Calculated properties

fourth transition state in the aqueous cleavage of the Ti-O bond of TiF3-OSi(OH)3 (a cluster model of a silicate of Ti) by H2O2 (keeping its O-O bond), 3 further explicit waters, etchant at 1 mol/L, a path on which the metal first binds the new group; at this point: H transfer by ωB97M-V/SMD//B3LYP-D4 => Ti-O Wiberg bond order (bond to the leaving group) 0.29, intrinsic atomic orbital charge on the central Ti 1.61 e, intrinsic atomic orbital charge on the leaving O -0.88 e
(0001) face of beta-Si3N4 bearing 6.0 NH2 and 6.0 NH species per square nanometre, Hf atom (in a molecule with no bond to the surface; bonded to 4 N) of intact adsorbed Hf(NEtMe)4, 0.67 nm⁻² coverage by r2SCAN+rVV10 => bond length Hf-N 2.05 Å, height above the adsorbate-free surface's top heavy atom 3.7 Å
cubic yttria, vacancy-assisted diffusion of substitutional In on Y sites, path: the lowest for long-range travel, charge -3 by r2SCAN meta-GGA (remark: a rival form or path lies close; not checked against measurements) => migration barrier at a hydrostatic volume change of -1.5% 2.420 eV, migration barrier at a hydrostatic volume change of +1.5% 2.430 eV, migration barrier at -2% biaxial strain in the (001) plane in the most favourable orientation 2.143 eV, migration barrier at +2% biaxial strain in the (001) plane in the most favourable orientation 2.158 eV, migration barrier at -1% strain under uniaxial stress along [110] in the most favourable orientation 2.392 eV, migration barrier at +1% strain under uniaxial stress along [110] in the most favourable orientation 2.360 eV
monoclinic hafnia, Ti-on-Hf substitution neighboring a N-on-O substitution (Ti_Hf–N_O), charge +2, spin 1/2, on the O site with 3 Hf at a mean 2.08 Å, about C1 symmetry, nucleus: Ti with 6 O at 1.92 to 2.26 Å and 1 N at 2.01 Å, part of the defect, 2.01 Å from the atom with the most spin by r2SCAN on HSE06 geometries (remark: transition-metal guests' couplings missed their lab check; the orbital term is left out, and may be large; in a test radical the isotropic part was over 25% off the all-electron value) => axial ⁴⁷Ti hyperfine coupling b (A∥ = a + 2b) -0.45 MHz
alpha-quartz SiO2 (P3221), Zr on Si's site next to a vacancy of O, net spin 0 μB at charge 0 and 1 μB at charge -1 by r2SCAN meta-GGA => mass-weighted displacement ΔQ between the charge states (0/-1) 2.32 amu^½ Å, largest displacement of an atom between the charge states (0/-1) 0.18 Å
Pt2Si (diplatinum silicide) (I4/mmm, tetragonal), under (011)[100] shear, all other stress components relaxed by r2SCAN meta-GGA => stiffness of the softest long-wavelength acoustic wave (at 8.3% shear strain) 17.7 GPa
vacancy-compensated Gd-doped Pca2₁ Hf0.5Zr0.5O2, Gd on 12.5% of cation sites and vacancies on 3.12% of O sites, (111) film, +2% biaxial strain, one Hf14Zr14Gd4O62 SQS, lowest-barrier unconstrained switching path found, 32 f.u. by r2SCAN+rVV10 (remark: not checked against measurements; the polar phase is strongly distorted) => switching barrier 53.1 meV per formula unit
gas-phase protolysis MoH2Cp2 + CH3CH2OH → MoH(CH3CH2O)Cp2 + H2 by PBE0-D3(BJ)//ωB97X-D3(BJ) (remark: the same calculation in ωB97M-V missed its lab check on transition metals' reaction enthalpies) => reaction enthalpy at 298 K 32.2 kJ/mol
h-boron nitride, Be-on-B substitution neighboring an Al-on-B substitution (Be_B–Al_B), at the measured lattice, charge +1, spin 1, about C1 symmetry, nucleus: N with 2 B at 1.42 to 1.44 Å and 1 Al at 1.78 Å, 2.83 Å from the atom with the most spin by HSE06 hybrid DFT => net p spin on the atom (in its PAW sphere) 0.144 electrons
monolayer of AlInSe3 adopting the α-In2Se3 structure, layer sequence Se–In–Se–Al–Se from top to bottom, energy zero: polar form, fourfold metal down, structure: polarization reversed, lattice relaxed for this structure by DFT (PBEsol) (remark: not checked against measurements) => energy relative to the polar form -4.76 meV per 5-atom cell
gaseous SnF3I, name: trifluoroiodotin by binary-encounter-Bethe (BEB) theory on G0W0 levels//ωB97X-D3(BJ) (remark: this method missed its lab check) => peak total electron-impact ionization cross section 10.8 Å²
Ir (Fm-3m), randomly placed I atoms on Ir sites, 2.9 per 100 lattice sites by LDA on PBEsol geometries => density of states at the Fermi level 0.91 states/(eV atom)